Simulation summary

With r2SCAN meta-GGA, we obtain for a (001)-oriented surface of Ru-Ir-Ni compound Ru4Ir4Ni (No. 139) (film 3.8 angstroms in thickness) a surface energy of 3.1 J/m2.

Calculations on indium at the calcium position in sodalite-type tetracalcium trialuminate (1/8 substitution) with PET-OMat-S (machine-learned potential) yield a substitution energy of 4.4 eV.

Calculations on a (110)-oriented surface of V-Mo compound VMo (No. 227) (film 17.2 angstroms in thickness) with HSE12s yield a density of states within about 0.2 eV of the Fermi level of 0.763 states/eV per atom.

Calculations on indium at the silicon position in zinc silicate-V (No. 74) (1/4 substitution) with DFT (PBEsol) (remark: doubtful) yield a net spin moment of the cell of 0.500 μB and a largest spin moment on one atom of 0.091 μB.

With DFT-LDA, we obtain for a neutral missing niobium atom in niobium palladium antimonide (Nb2Pd9Sb) (No. 123) (24 atoms per supercell) a density of states within about 0.4 eV of the Fermi level of 0.482 states/eV per atom.

With r2SCAN+rVV10, we obtain for a (101)-oriented surface of hafnium iron silicide (Hf4FeSi) (No. 124) (film 4.1 angstroms in thickness) a work function of 3.8 eV.

With MACE-MPA-0 (machine-learned potential), we obtain for a (100)-oriented surface of Ag-Zn compound Ag4Zn (No. 12) (film 9.5 angstroms in thickness) a surface energy of 0.9 J/m2.

Calculations on the Pt-Cu-Al compound PtCu2Al (No. 119) with DFT (PBEsol) yield a bulk modulus of 187 GPa.